First-principles data

r2SCAN+rVV10 run on Si(110):Cl, reaction AsH3(g) + Cl* → AsH2* + HCl(g) (exchange with a surface group; the two bonds swap partners) at a surface Si atom, cell area 1.25 nm² (remark: includes the strain of a crowded layer) finished: μ_z(TS) − μ_z(initial surface) per cell with z pointing out of the surface = 0.24 e Å, net charge on the reacting Si atom from Hirshfeld population analysis of the transition state = 0.02 e, net charge on the reacting Cl atom from Hirshfeld population analysis of the transition state = 0.02 e, net charge on the reacting As atom from Hirshfeld population analysis of the transition state = 0.06 e, net charge on the reacting H atom from Hirshfeld population analysis of the transition state = 0.06 e
r2SCAN+rVV10 run on Si0.5Ge0.5(100) surface with OH on the Si atom and H on the Ge atom of every dimer, on alternating sides of the dimer row, etch step (*Ge)(*GeH)(*Si)Si(OH) + HBr(g) → (*Ge)(*GeH)SiBr(OH) + *SiH (HBr breaking the Si-Si back bond), target Si bound before the step to O at 1.66 Å, another Si at 2.36 Å and two Ge neighbours at 2.40 and 2.47 Å, 2.36 Å bond severed, in-plane cell area 1.22 nm² (remark: one random arrangement of the alloy; other bonds change too) finished: change in outward dipole moment per cell from the initial surface to the adsorbed products = -0.09 e Å
r2SCAN+rVV10 run on (0001) face of beta-Si3N4 carrying 6.0 NH2 and 6.0 NH groups per square nanometer, etch step (*N)2(*NH)Zr(NH2) + HCl(g) → (*N)2(*NH)ZrCl + NH3(g) (HCl replacing NH2; Zr in place of the reacting Si atom; the site also has a dative bond to *NH), cell area 1.50 nm² finished: shift in the out-of-plane dipole per cell relative to the pre-step surface (positive toward vacuum, after reaction and loss of any volatile product) = -0.42 e Å
r2SCAN+rVV10 run on bare monoclinic HfO2(-111), reaction AlMe3 → AlMe2* + Me* (dissociative adsorption), cell area 1.31 nm² finished: change in the cell's outward dipole (with the products adsorbed, from the surface before the step) = -0.14 e Å
r2SCAN+rVV10 run on a-Si2N2O with coverages of 1.7 nm⁻² for NH2, 3.4 nm⁻² for OH and 3.4 nm⁻² for NH, etch step (*NH)2(*O)SiF + HF(g) → (*NH)2SiF2 + *OH (HF breaking the Si-O back bond), starting coordination of the Si site: 1 F at 1.59 Å + 1 O at 1.64 Å + 2 N at 1.69, 1.71 Å, scissile bond 1.64 Å, A_cell = 1.18 nm² (remark: its edge-sharing tetrahedra may be unusually reactive; one patch of a glass that a learned potential made; one site of one small amorphous model; the surface is metastable, as it has a lower form) finished: change in outward dipole moment per cell from the initial surface to the adsorbed products = -0.25 e Å
r2SCAN+rVV10 run on otherwise H-covered 4H-SiC(000-1), reaction SiH3* + H* → SiH2* + H2(g) (elimination from an adsorbed fragment; the group's H leaves with the other site's H) at two neighbouring top atoms (C-SiH3 and C-H), 0.98 nm² cell finished: μ_z(TS) − μ_z(initial surface) per cell with z pointing out of the surface = 0.12 e Å, shift in the cell's dipole toward the vacuum after the step and purge of any gaseous product, referenced to the pre-step surface = 0.00 e Å
r2SCAN+rVV10 run on α-cristobalite SiO2(101) with 4.9 single silanols per nm², etch step (*O)2Si(OH)2 + HF(g) → (*O)SiF(OH)2 + *OH (HF breaking the Si-O back bond; once the site has reacted with 1 H2O), 1.63 nm² cell finished: change in outward dipole moment per cell from the initial surface to the adsorbed products = 0.50 e Å
r2SCAN+rVV10 run on bare amorphous InGaZnO4, etch step CF3I(g) → CF3 (on 1 O) + I (on 2 Zn) (CF3I breaking its C-I bond), 1.16 nm² cell (remark: one patch of a glass that a learned potential made) finished: change in outward dipole moment per cell from the initial surface to the adsorbed products = 0.06 e Å
r2SCAN+rVV10 run on bare (10-10) surface of AlN, etch step CH2F2(g) → CH2 (on 1 N) + 2 F (each on 1 Al) (CH2F2 breaking its C-F bond), cell area 0.93 nm² finished: change in outward dipole moment per cell from the initial surface to the adsorbed products = -0.33 e Å
r2SCAN+rVV10 run on H-terminated Ge(111) (one H per surface Ge atom), etch step (*Ge)3GeF + F2(g) → (*Ge)2GeF2 + *GeF (F2 breaking the Ge-Ge back bond), cell area 1.25 nm² finished: shift in the out-of-plane dipole per cell relative to the pre-step surface (positive toward vacuum, after reaction and loss of any volatile product) = -0.11 e Å
r2SCAN+rVV10 run on fluorinated monoclinic ZrO2(-111), with 18.0 F per nm², etch step *ZrF4 + HCl(g) → *ZrF4-Cl + H (on 1 O) (HCl splitting its H-Cl bond), at a site with one Zr that starts bonded to O at 1.97, O at 1.99, O at 2.24, F at 2.02, F at 2.07, F at 2.16 and F at 2.36 Å, 1.33 nm² cell (remark: the product is barely a minimum; the surface is metastable, as it has a lower form) finished: change in outward dipole moment per cell from the initial surface to the adsorbed products = 0.00 e Å
r2SCAN+rVV10 run on (000-1)-oriented 4H-SiC with its surface capped by H atoms, neutral Ga atom on Si's site, cell area 0.98 nm² (remark: a state is metallic, and so sensitive to the k-mesh) finished: change in the cell's outward dipole (with Ga in the second atomic layer, from the slab with Ga in the sixth atomic layer) = -0.14 e Å, change in the cell's outward dipole (with Ga in the fourth atomic layer, from the slab with Ga in the sixth atomic layer) = -0.05 e Å